{"compound": "a-SiO2 with a low mass density", "system": "one CO molecule, at one cell's bottleneck, in a ring of 8 Si and 8 O atoms, centred 2.76 Å from the nearest atom of the undisturbed glass, closest contact C to O 2.85 Å, at the transition state", "method": "r2SCAN+rVV10", "remark": "the glass is a bond-switching model", "harmonic wavenumber of the guest with the glass held still (highest mode) [cm-1]": 2190, "harmonic wavenumber of the guest with the glass held still (2nd highest mode) [cm-1]": 160, "harmonic wavenumber of the guest with the glass held still (3rd highest mode) [cm-1]": 150, "harmonic wavenumber of the guest with the glass held still (4th highest mode) [cm-1]": 100, "harmonic wavenumber of the guest with the glass held still (5th highest mode) [cm-1]": 40}
{"compound": "Si27C18O45H54 model of organosilicate glass (SiCOH) with a methyl-to-silicon ratio of 2:3", "system": "one CO molecule, at one cell's lowest site, centred 2.99 Å from the nearest atom of the undisturbed glass, closest contact C to H 2.83 Å, at rest", "method": "r2SCAN+rVV10", "remark": "the glass is a bond-switching model", "harmonic wavenumber of the guest with the glass held still (highest mode) [cm-1]": 2180, "harmonic wavenumber of the guest with the glass held still (2nd highest mode) [cm-1]": 130, "harmonic wavenumber of the guest with the glass held still (3rd highest mode) [cm-1]": 100, "harmonic wavenumber of the guest with the glass held still (4th highest mode) [cm-1]": 80, "harmonic wavenumber of the guest with the glass held still (5th highest mode) [cm-1]": 70, "harmonic wavenumber of the guest with the glass held still (6th highest mode) [cm-1]": 40}